Computed values

Compound & Space group & Case & Functional & Result \\
\hline
monoclinic AlSiNSeF$_{2}$ & P2$_{1}$/c, #14 & - & r2SCAN+rVV10 & crystallographic density D$_{x}$ 3.77 g/cm^3; decomposition energy ΔE$_{d}$ (compound minus competing phases) 200 meV/atom; crystal binding energy relative to isolated atoms 5.10 eV atom⁻¹ \\
monoclinic Sn$_{2}$Ge & C2/m, #12 & - & r²SCAN & crystallographic density D$_{x}$ 5.56 g/cm^3; decomposition energy ΔE$_{d}$ (compound minus competing phases) 27 meV/atom; crystal binding energy relative to isolated atoms 3.44 eV atom⁻¹; density of states at the Fermi energy 0.01 per eV per atom \\
Sc2Si5Sb3 & P3m1 & no spin & r2SCAN+rVV10 & crystallographic density D$_{x}$ 4.19 g/cm^3; crystal binding energy relative to isolated atoms 4.42 eV atom⁻¹; density of states at the Fermi energy 0.15 per eV per atom \\
TiSi2N4 & Fd-3m & - & r²SCAN & crystallographic density D$_{x}$ 4.14 g/cm^3; decomposition energy ΔE$_{d}$ (compound minus competing phases) 290 meV/atom; crystal binding energy relative to isolated atoms 5.87 eV atom⁻¹ \\